Calculated properties

According to PBE+D3, Al1 Cu2 Ga1 S4 [I-4] (ε_biax = -2% in the (001) plane) has a calculated smallest direct gap of 1.217 eV.
At the DFT (PBEsol) level, cassiterite (SnO2) (-2% [100] uniaxial strain) shows a hole mass (harmonic mean over directions) of 1.685 m_e, an energy relative to the unstrained cell of 1.781 meV/atom and a uniaxial stress, positive in tension of -2.024 GPa.